With GGA-PBEsol, we obtain for rhombohedral Ti₂AlN (R3m, no. 160) a volume of 12.9 Å³ per atom.
Calculations on trigonal RbLiZrF₆ (P312, no. 149) with PET-MAD-S 1.6 (machine-learned potential) yield a volume of 17.1 Å³ per atom.
With HSE, we obtain for NaZr2BiTe2 (R-3m) (at 1.5 GPa) a volume of 27.0 Å³ per atom.
Calculations on orthorhombic HfTiZr₂N (Pmmm, no. 47) with HSE yield a volume of 17.4 Å³ per atom.
Calculations on tetragonal NdCoSi₃ (I4mm, no. 107) with r²SCAN yield a volume of 16.1 Å³ per atom.
With GGA-PBEsol, we obtain for orthorhombic Sr₄NiPtCu₂P₄ (Imm2, no. 44) (+2% biaxial strain in the (001) plane) a volume of 20.8 Å³ per atom.
With vdW-DF-cx, we obtain for orthorhombic NbW (Cmmm, no. 65) a volume of 16.5 Å³ per atom.
Calculations on CsLiSnCl6 (P312) with r2SCAN+D3(BJ) yield a volume of 31.5 Å³ per atom.
Calculations on monoclinic Cs₄AuLiAs₂ (C2/m, no. 12) with GGA-PBEsol yield a volume of 34.8 Å³ per atom.
With GGA-PBEsol, we obtain for Ni8Sn (I4/mmm) (+1.5% biaxial strain in the (001) plane) a volume of 11.4 Å³ per atom.
With r²SCAN, we obtain for rhombohedral Mo₂Ru₄CuAl (R3̄m, no. 166) a volume of 13.9 Å³ per atom.
Calculations on triclinic CaBr₂Cl₂ (P1̄, no. 2) with r²SCAN yield a volume of 29.7 Å³ per atom.
With PET-OMat-S (machine-learned potential), we obtain for Fe3CoNi (Cmcm) a volume of 11.4 Å³ per atom.
With SevenNet-l3i5 (machine-learned potential), we obtain for tetragonal Mg₈Cu₂AlZn (P422, no. 89) a volume of 19.4 Å³ per atom.
With GGA-PBEsol, we obtain for KTlCu2Cl4 (I222) a volume of 25.8 Å³ per atom.
With r2SCAN+rVV10, we obtain for rhombohedral FeNi₂Te₃ (R3̄c, no. 167) a volume of 18.8 Å³ per atom.
Calculations on tetragonal ordered Ge₀.₇₅Si₀.₂₅ (P4̄m2, no. 115) (at 4 GPa) with PET-MAD-S 1.6+D3(BJ) (machine-learned potential) yield a volume of 20.8 Å³ per atom.
With HSE, we obtain for rhombohedral HgCd₃S₃Se (R3m, no. 160) a volume of 26.4 Å³ per atom.
With r2SCAN+rVV10, we obtain for trigonal Zr₃S₂Se₃Te (P3m1, no. 156) a volume of 25.5 Å³ per atom.
With r²SCAN, we obtain for trigonal ordered KSe₀.₇₅S₀.₂₅ (P3m1, no. 156) a volume of 33.1 Å³ per atom.
Calculations on tetragonal ScZr₂Al (P4/mmm, no. 123) with GGA-PBEsol yield a volume of 20.3 Å³ per atom.
Calculations on cubic TiNbAl₄ (F4̄3m, no. 216) with MACE-MPA-0 (machine-learned potential) yield a volume of 16.1 Å³ per atom.
With DFT-LDA, we obtain for trigonal Cd₃Zn₅S₅Se₃ (P3m1, no. 156) a volume of 21.8 Å³ per atom.
With HSE, we obtain for tetragonal Ta₂Hf₅ (I4/mmm, no. 139) a volume of 21.6 Å³ per atom.